crystal  space group  case  method  remark  result
Co₇Cu  Imm2  -  r2SCAN  -  a-axis lattice constant 2.470 Å; cell length b 16.19 Å; lattice parameter c 4.313 Å; density ρ 9.168 g/cc; average nearest-neighbor distance 2.436 Å; shortest interatomic distance 2.422 Å
Ti₂Ta₂Ge₃Si₅  C2  indium atom occupying a silicon lattice site (In(Si)) (next to 4 Ge, 5 Si, 3 Ta and 2 Ti), 1 out of 10  r2SCAN  -  energy of substitution 1.10 eV
BaRhBiO₆  P312  neutral vacancy on the oxygen sublattice (V(O)), simulation box of 27 atoms  vdW-DF2  -  net spin magnetization integrated over the cell 4 μB; highest spin moment of any atom 0.806 μB
LaBrI₂(1 1 0)  P2₁/m  d_slab = 11.6 Å  r2SCAN+D4  -  ionization energy 6.66 eV
Ir₂Co₃(1 1 0)  I4/mmm  d_slab = 7.5 Å  r2SCAN  -  density of electronic states g(E) within roughly 0.2 eV on either side of the Fermi level 0.981 states/eV per atom; spin polarization near E_F -44.70 %; highest spin moment of any atom 2.135 μB
AgCu₃Al₂  P3m1  neutral vacancy on the silver sublattice (V(Ag)), simulation box of 54 atoms  r2SCAN  -  density of electronic states g(E) within roughly 0.4 eV on either side of the Fermi level 0.286 states/eV per atom
MgVGe  P4/nmm  neutral vacancy on the vanadium sublattice (v(V)), simulation box of 24 atoms  r2SCAN+D3(BJ)  -  density of electronic states g(E) within roughly 0.4 eV on either side of the Fermi level 0.578 states/eV per atom
Sc₂LiAl₂  P4/mbm  -  HSE06  -  formation enthalpy -0.28 eV per atom
Sr3CoPtO6  R-3c  Al substituting for Pt, 1 in 4  r2SCAN  -  a-axis lattice constant 9.587 Å; lattice parameter c 11.07 Å; mean dopant-site bond length (CN = 6) 1.936 Å; ΔV/V (per-atom volumes) -1.364 %
Ga₄NPAs₂(1 0 0)  I4̄2m  d_slab = 8.0 Å  HISS  doubtful: the run may have ended in a false, metastable or unconverged electronic or spin state  work function Φ 4.84 eV
InGa₃N₄  P3m1  cadmium atom occupying a gallium lattice site (Cd(Ga)) (site 3 of 6), 1 out of 18  LDA  doubtful: it includes the strain energy of another functional's geometry  energy of substitution 3.46 eV
LaTi2Ga4  I4/mmm  (100) surface, 6.8 Å film  r2SCAN+SOC  -  density of electronic states g(E) within roughly 0.2 eV on either side of the Fermi level 1.073 states/eV per atom
ScHfRuCo  F-43m  (110) surface, 6.7 Å film  PBEsol  doubtful  density of electronic states g(E) within roughly 0.2 eV on either side of the Fermi level 0.925 states/eV per atom
Ga₂TeS  C2/m  -  HISS  -  theoretical minimum direct energy gap 1.798 eV; hole conductivity effective mass (directional harmonic mean) 0.368 m_e
Hf₄CN(1 0 0)  I4₁md  d_slab = 11.3 Å  HSE06  -  theoretical E_g 0.00 eV
Hg₆Te₅Se  Pm  -  MS-B86bl  doubtful: it includes the strain energy of another functional's geometry  formation enthalpy -0.20 eV per atom
RhPt₂Zn  R3̄m  -  PBEsol  without LO-TO splitting  top zone-centre optical mode 236 cm^-1
IrRh₃(1 0 0)  I4/mmm  d_slab = 9.5 Å  MS-B86bl  doubtful  density of electronic states g(E) within roughly 0.2 eV on either side of the Fermi level 1.298 states/eV per atom
BaSrPtSi  R3m  -  HSE06  -  density of electronic states g(E) within roughly 0.2 eV on either side of the Fermi level 0.614 states/eV per atom; Fermi velocity averaged over the Fermi surface 2.963 10⁵ m/s
Pt₃CdO₆  Cmmm  silver atom occupying a cadmium lattice site (Ag(Cd)), 1 out of 4  r2SCAN+D3(BJ)-ATM  doubtful: the moment doesn't fit the electron count, so bands are partly filled on this k-mesh  theoretical width of the largest electronic gap close to E_F 0.509 eV; theoretical gap between the highest occupied and lowest unoccupied levels 0.000 eV
YNi₄Sb₂(1 0 0)  P4₂/mnm  d_slab = 3.7 Å  PBEsol+DMFT  -  largest lasting magnetic moment of any d shell in the paramagnetic regime 0.422 μB; highest instantaneous on-site magnetic moment of the d electrons 1.008 μB; quasi-particle mass in units of the bare band mass 2.004
RaBiO₂I(1 0 0)  Cmcm  d_slab = 6.2 Å  HSE06  -  ionization energy 6.98 eV
GaAl₄PSb₄  Imm2  -  PBEsol  -  formation enthalpy -0.16 eV per atom
Mo₂Ir₃Co₃  Amm2  -  r2SCAN  -  density of electronic states g(E) within roughly 0.4 eV on either side of the Fermi level 0.608 states/eV per atom; spin polarization near E_F -10.31 %; highest spin moment of any atom 1.479 μB